First-principles data

Crystal & Symmetry & Theory & Result \\
\hline
Ba$_4$Pd$_3$Si$_5$ & #25 & r²SCAN & current spin polarisation (positive for majority spin) 3 %; smallest principal value of the plasma frequency tensor 1.84 eV; ω$_p$ (maximum over directions) 2.51 eV; ρ$_{0λ}$ 29.3 10⁻¹⁶ Ω m²; best-axis ρλ product 21.3 10⁻¹⁶ Ω m²; ρλ along the worst axis 46.0 10⁻¹⁶ Ω m² \\
Y$_3$Tc$_3$Ga$_8$ & #71 & r²SCAN & current spin polarisation (positive for majority spin) 0.0 %; smallest principal value of the plasma frequency tensor 2.36 eV; ω$_p$ (maximum over directions) 3.20 eV; ρ$_{0λ}$ 22.8 10⁻¹⁶ Ω m²; best-axis ρλ product 19.3 10⁻¹⁶ Ω m²; ρλ along the worst axis 29.8 10⁻¹⁶ Ω m² \\
ScRuP & #62 & r²SCAN & current spin polarisation (positive for majority spin) 0.0 %; smallest principal value of the plasma frequency tensor 2.04 eV; ω$_p$ (maximum over directions) 2.58 eV; ρ$_{0λ}$ 28.6 10⁻¹⁶ Ω m²; best-axis ρλ product 23.1 10⁻¹⁶ Ω m²; ρλ along the worst axis 37.1 10⁻¹⁶ Ω m² \\
LaAl$_2$Ge$_2$ & #164 & r2SCAN+rVV10 & current spin polarisation (positive for majority spin) 0.0 %; Fermi velocity (RMS average) 7.00 10⁵ m/s; smallest principal value of the plasma frequency tensor 2.00 eV; ρ$_{0λ}$ 18.1 10⁻¹⁶ Ω m²; best-axis ρλ product 13.3 10⁻¹⁶ Ω m²; ρλ along the worst axis 67.6 10⁻¹⁶ Ω m² \\